6H-BaRuO3
functional: DFT-r2SCAN
E_f: -2.05 eV/atom

LiBa4MnWTeO12 (Cm, monoclinic)
functional: r2SCAN+U
bulk elastic modulus: 108 GPa

Cs2ErInBr6 (C2/c, monoclinic)
functional: DFT-HSE06
remark: 4f levels left out
calculated smallest valence-to-conduction band separation at the same k-point: 4.31 eV
calculated E_g (with SOC): 4.10 eV

Lu4O5 (P1)
functional: DFT-r2SCAN
magnetic moment per atom: 0.00 μB/atom

Ag2Zn2O5 (P42mc, tetragonal)
functional: DFT-r2SCAN
magnetic moment per atom: 0.00 μB/atom

Pb2Cu9O8 (P-1, triclinic)
functional: r2SCAN+U+rVV10
volume per atom: 14.3 Å3/atom

BaMgZrTe4 (I-4)
functional: r2SCAN+rVV10
E_f: -1.18 eV/atom

(NO2)Zr6(SO4)5F15 (P1, triclinic)
functional: DFT-r2SCAN
magnetic moment per atom: 0.00 μB/atom

InMo3S3 (P63/m, hexagonal)
functional: HSE06 with spin-orbit coupling
E_g(HSE06) − E_g(HSE06+SOC): 0.00 eV

AgInS2 (Pna21, orthorhombic)
functional: the RPA on two polymorphs
RPA correction to the energy relative to the starting structure: 0.0 meV per atom
RPA relative energy (starting structure as zero): 0.0 meV per atom

Ge6Sb (R-3m, rhombohedral)
functional: DFT-r2SCAN
calculated E_g: 0.17 eV

GaTi2SbO8 (P21/c), (011) surface
functional: DFT-r2SCAN
E_surf: 1.24 J/m²

Mn3RuSb4 (P-3m1, trigonal)
functional: r2SCAN+rVV10
volume per atom: 20.8 Å3/atom

Mg4NiMn3O8 (C222, orthorhombic)
functional: r2SCAN+U
volume per atom: 9.9 Å3/atom

Ta6Co6Si (R-3m)
functional: r2SCAN+DMFT at 600 K with a fixed double counting, paramagnetic
DMFT gap in the paramagnetic phase: 0.0 eV
largest equal-time local moment along one axis in DMFT: 1.51 μB
largest long-time local moment (z component, paramagnetic DMFT): 0.60 μB

Mo2Fe2SiAs (Pmc21, orthorhombic)
functional: DFT-r2SCAN
bulk elastic modulus: 179 GPa